cubic Ni₄HfMg in F-43m, No. 216, neutral nickel monovacancy (VNi), 24-atom cell, μ_i = μ_i(pure element) by HSE06 (remark: doubtful: it includes the strain energy of another functional's geometry) => E_f 1.74 eV
tetragonal Ni₂YSiP in I4mm, No. 107, neutral silicon monovacancy (VSi), simulation box of 25 atoms by PBEsol => density of electronic states g(E) within roughly 0.4 eV on either side of the Fermi level 0.565 states/eV per atom
ScNbGe in P4/nmm by r2SCAN+SOC => mean atomic volume 19.0 Å^3/atom
orthorhombic VTi₂Si₂Ge in Cmmm, No. 65 by PET-OMat-S (machine-learned potential) (remark: without LO-TO splitting) => top zone-centre optical mode 383 1/cm
tetragonal Ti₂Zr₂GeSi in P4mm, No. 99, gallium-on-silicon substitution (GaSi), 1 out of 4 by PBEsol => density of electronic states g(E) within roughly 0.4 eV on either side of the Fermi level 0.866 states/eV per atom
cubic NiTiSb in F-43m, No. 216, (110) slab, film thickness 8.3 Å by vdW-DF-C09 => density of electronic states g(E) within roughly 0.2 eV on either side of the Fermi level 0.628 states/eV per atom
triclinic AlInS₂ in P-1, No. 2 by PET-OMat-S (machine-learned potential) => mean atomic volume 26.2 Å^3/atom
hexagonal ZnKP in P6₃/mmc, No. 194, (11-20) slab, film thickness 8.1 Å by GAM (remark: doubtful: it includes the strain energy of another functional's geometry) => surface energy γ 0.42 J/m²
SrLa2SnO6 in P21/c, (001) surface, 12.0 Å film by HSE06 => average nearest-neighbour interatomic distance 2.162 Å, extent of the slab's atomic coordinates along the surface normal 10.62 Å, min. internuclear distance 1.985 Å
hexagonal Nb₄B₂SnAs in P-6m2, No. 187, (11-20) slab, film thickness 6.6 Å by SOGGA => density of electronic states g(E) within roughly 0.2 eV on either side of the Fermi level 0.628 states/eV per atom
orthorhombic ZnCaBaP₂ in Cmc2₁, No. 36, (100) slab, film thickness 6.3 Å by r2SCAN+rVV10 => electron affinity 2.68 eV
tetragonal NiMoNb₂Ti₂ in P4mm, No. 99 by vdW-DF-C09 => density of electronic states g(E) within roughly 0.4 eV on either side of the Fermi level 1.097 states/eV per atom